First-principles data

Q: What does GGA-PBEsol give for a neutral As-on-Ga antisite in Ga4As3P [P-43m] (32-atom cell)?
A: The mean outward relaxation of the nearest neighbours around the defect is 0.133 Å and the maximum displacement of a host atom from its unrelaxed position is 0.218 Å.

Task: estimate the GGA-PBE result for a neutral silicon vacancy defect in Ge4Pb2SiSn [Amm2, #38] (32-atom cell).
Answer: mean outward relaxation of the nearest neighbours around the defect -0.613 Å and maximum displacement of a host atom from its unrelaxed position 1.052 Å

Task: estimate the GGA-PBEsol result for neutral antisite antimony on the arsenic sublattice (next to 3 Al and 1 In) in AlAs2In4Sb3 [Cm, #8] (30-atom cell).
Answer: mean outward relaxation of the nearest neighbours around the defect 0.140 Å and maximum displacement of a host atom from its unrelaxed position 0.150 Å

Task: estimate the GGA-PBEsol result for neutral antisite arsenic on the germanium sublattice in chalcopyrite zinc germanium diarsenide [I-42d, #122] (32-atom cell).
Answer: mean outward relaxation of the nearest neighbours around the defect 0.071 Å and maximum displacement of a host atom from its unrelaxed position 0.072 Å

Task: estimate the GGA-PBE result for a neutral titanium vacancy defect in delta-titanium(III) nitride (32-atom cell).
Answer: mean outward relaxation of the nearest neighbours around the defect 0.040 Å and maximum displacement of a host atom from its unrelaxed position 0.062 Å

Task: estimate the r²SCAN result for neutral antisite platinum on the germanium sublattice in platinum digermanide (PtGe2) [Pnnm, #58] (24-atom cell).
Answer: mean outward relaxation of the nearest neighbours around the defect 0.119 Å and maximum displacement of a host atom from its unrelaxed position 0.254 Å

Task: estimate the GGA-PBEsol result for a neutral phosphorus vacancy defect (site 1 of 2) in AsGa5P2Sb2 [Cm, #8] (30-atom cell).
Answer: mean outward relaxation of the nearest neighbours around the defect -0.214 Å and maximum displacement of a host atom from its unrelaxed position 0.977 Å

Q: What does DFT-LDA give for a neutral Si-on-Ti antisite in TiNiSi2 [P4/mmm] (32-atom cell)?
A: The mean outward relaxation of the nearest neighbours around the defect is -0.077 Å and the maximum displacement of a host atom from its unrelaxed position is 0.227 Å.

Q: What does GGA-PBEsol give for a neutral silicon vacancy defect in Ge7Si [P3m1, #156] (32-atom cell)?
A: The mean outward relaxation of the nearest neighbours around the defect is -0.243 Å and the maximum displacement of a host atom from its unrelaxed position is 0.606 Å.

Q: What does r2SCAN+D3(BJ) give for neutral antisite selenium on the sulfur sublattice (site 2 of 2) in NbSSe [Pm, #6] (36-atom cell)?
A: The mean outward relaxation of the nearest neighbours around the defect is 0.029 Å and the maximum displacement of a host atom from its unrelaxed position is 0.039 Å.

Task: estimate the GGA-PBE result for neutral antisite arsenic on the aluminum sublattice (next to 3 As and 1 Sb) in Al2AsSb [R3m, #160] (28-atom cell).
Answer: mean outward relaxation of the nearest neighbours around the defect 0.131 Å and maximum displacement of a host atom from its unrelaxed position 0.180 Å

Task: estimate the r²SCAN result for a neutral carbon vacancy defect in CN2Ti3 [I4/mmm, #139] (30-atom cell).
Answer: mean outward relaxation of the nearest neighbours around the defect 0.098 Å and maximum displacement of a host atom from its unrelaxed position 0.146 Å

Task: estimate the r²SCAN result for a neutral platinum vacancy defect (site 2 of 3) in GePdPt [P1, #1] (27-atom cell).
Answer: mean outward relaxation of the nearest neighbours around the defect -0.077 Å and maximum displacement of a host atom from its unrelaxed position 0.298 Å

Q: What does GGA-PBEsol give for neutral antisite chlorine on the iodine sublattice (3-fold site) in potassium iododichloride (KICl2) [P2_1/c, #14] (32-atom cell)?
A: The mean outward relaxation of the nearest neighbours around the defect is -0.266 Å and the maximum displacement of a host atom from its unrelaxed position is 0.283 Å.

Q: What does GGA-PBEsol give for a neutral magnesium vacancy defect in GaInMgO4 [R3m, #160] (28-atom cell)?
A: The mean outward relaxation of the nearest neighbours around the defect is 0.134 Å and the maximum displacement of a host atom from its unrelaxed position is 0.159 Å.

Task: estimate the GGA-PBEsol result for a neutral Zn-on-Sc antisite in ScZnInO4 [R3m] (28-atom cell).
Answer: mean outward relaxation of the nearest neighbours around the defect 0.003 Å and maximum displacement of a host atom from its unrelaxed position 0.069 Å

Task: estimate the DFT-LDA result for neutral antisite silicon on the germanium sublattice (site 4 of 5) in Ge5Si4Sn [Cm, #8] (30-atom cell).
Answer: mean outward relaxation of the nearest neighbours around the defect -0.036 Å and maximum displacement of a host atom from its unrelaxed position 0.037 Å

Q: What does GGA-PBEsol give for a neutral Co vacancy in FeCo2Pt [Pmmm] (32-atom cell)?
A: The mean outward relaxation of the nearest neighbours around the defect is -0.021 Å and the maximum displacement of a host atom from its unrelaxed position is 0.101 Å.

Task: estimate the GGA-PBEsol result for a neutral tellurium vacancy defect in zinc telluride (ZnTe) [I-4m2, #119] (under +1.5% of biaxial strain in the (001) plane, 32-atom cell).
Answer: mean outward relaxation of the nearest neighbours around the defect -0.084 Å and maximum displacement of a host atom from its unrelaxed position 0.923 Å

Q: What does GGA-PBE give for a neutral phosphorus vacancy defect (site 1 of 2) in B3P2Sb [P3m1, #156] (24-atom cell)?
A: The mean outward relaxation of the nearest neighbours around the defect is 0.704 Å and the maximum displacement of a host atom from its unrelaxed position is 0.862 Å.

Q: What does GGA-PBEsol give for a neutral O vacancy (next to 3 Hf and 1 Zr) in Hf2ZrTiO8 [Pm] (24-atom cell)?
A: The mean outward relaxation of the nearest neighbours around the defect is 0.008 Å and the maximum displacement of a host atom from its unrelaxed position is 0.084 Å.

Task: estimate the GGA-PBE result for neutral antisite gallium on the aluminum sublattice in AlGaInP3 [P3m1, #156] (24-atom cell).
Answer: mean outward relaxation of the nearest neighbours around the defect 0.009 Å and maximum displacement of a host atom from its unrelaxed position 0.013 Å

Task: estimate the GGA-PBEsol result for a neutral platinum vacancy defect (5-fold site) in MoPt2Si3 [Pmc2_1, #26] (24-atom cell).
Answer: mean outward relaxation of the nearest neighbours around the defect -0.097 Å and maximum displacement of a host atom from its unrelaxed position 0.198 Å

Task: estimate the r²SCAN result for a neutral oxygen vacancy defect (site 2 of 2) in AlGaO6Sc2 [R3, #146] (40-atom cell).
Answer: mean outward relaxation of the nearest neighbours around the defect -0.064 Å and maximum displacement of a host atom from its unrelaxed position 0.543 Å

Q: What does GGA-PBE give for neutral antisite aluminum on the indium sublattice in AlGa2InO6 [R3, #146] (40-atom cell)?
A: The mean outward relaxation of the nearest neighbours around the defect is -0.177 Å and the maximum displacement of a host atom from its unrelaxed position is 0.252 Å.

Q: What does GGA-PBEsol give for neutral antisite bismuth on the ruthenium sublattice in BiO3Ru [R3c, #161] (30-atom cell)?
A: The mean outward relaxation of the nearest neighbours around the defect is 0.184 Å and the maximum displacement of a host atom from its unrelaxed position is 0.421 Å.

Task: estimate the GGA-PBE result for a neutral Ge vacancy (site 1 of 2) in hexagonal FeGe [P6/mmm] (36-atom cell).
Answer: mean outward relaxation of the nearest neighbours around the defect 0.010 Å and maximum displacement of a host atom from its unrelaxed position 0.056 Å

Q: What does PBE+D3(BJ) give for neutral antisite antimony on the arsenic sublattice (site 5 of 7) in As7Sb [Pm, #6] (64-atom cell)?
A: The mean outward relaxation of the nearest neighbours around the defect is 0.069 Å and the maximum displacement of a host atom from its unrelaxed position is 0.120 Å.

Q: What does GGA-PBE give for a neutral platinum vacancy defect in PtTe [R-3m, #166] (28-atom cell)?
A: The mean outward relaxation of the nearest neighbours around the defect is -0.215 Å and the maximum displacement of a host atom from its unrelaxed position is 0.651 Å.

Q: What does GGA-PBE give for a neutral Bi vacancy in Sc2BiAlO6 [R3] (40-atom cell)?
A: The mean outward relaxation of the nearest neighbours around the defect is 0.021 Å and the maximum displacement of a host atom from its unrelaxed position is 0.349 Å.

Q: What does GGA-PBE give for a neutral N vacancy (site 6 of 6) in InGa2Al3N6 [Cm] (36-atom cell)?
A: The mean outward relaxation of the nearest neighbours around the defect is -0.010 Å and the maximum displacement of a host atom from its unrelaxed position is 0.337 Å.

Task: estimate the GGA-PBE result for a neutral germanium vacancy defect in hafnium germanate (HfGeO4) [Cmmm, #65] (48-atom cell).
Answer: mean outward relaxation of the nearest neighbours around the defect 0.273 Å and maximum displacement of a host atom from its unrelaxed position 0.420 Å